Simulation summary

r²SCAN+rVV10 gives Fr3Sb2Br9 (space group P-3m1, No. 164) a main component Vzz of the EFG tensor at Sb of -4.12 ×10²¹ V/m², an EFG asymmetry (Sb) of 0.00, a size of the Sb NMR quadrupolar coupling CQ of 54.0 MHz and a highest NQR transition frequency for Sb of 16.2 MHz.

DFT-HSE06 gives Rh2TiHfSb2 (space group Pm, No. 6) a calculated band gap Eg of 1.45 eV.

DFT-r2SCAN gives Y4AuGa3 (space group Pmm2) a number of electrons in occupied 4d states per Y atom of 1.9, a barycentre of the filled part of the Y 4d band referenced to the Fermi energy of -1.77 eV, a number of electrons in occupied 5d states per Au atom of 9.5, a barycentre of the filled part of the Au 5d band referenced to the Fermi energy of -5.07 eV, a number of electrons in occupied 4s states per Ga atom of 1.1 and a barycentre of the filled part of the Ga 4s band referenced to the Fermi energy of -6.19 eV.

r²SCAN + SOC predicts that Mn2Co6C (space group Fm-3m) has a magnetization due to electron spin of 1.72 T.

DFT-HSE06 gives Fe2(NH3)10OCl4·8NH3 (space group P-1) a calculated minimum direct band gap of 3.99 eV.

r²SCAN+rVV10 predicts that Gd2Cs2TeS3 (space group P3m1, No. 156) has an E(VB) − E(VB−1) in the spin channel of the valence-band maximum of 0.01 eV.

r²SCAN+rVV10 gives SnTl4S4 (space group P2_1/c, No. 14) an elastic stiffness constant C46 of 0.4 GPa.

DFT-r2SCAN predicts that Cs2CaZn3F12 (space group R-3m) has a product of resistivity and electron mean free path along the least favourable axis of 397 ×10⁻¹⁶ Ω m² and a transport spin polarisation of -100 %.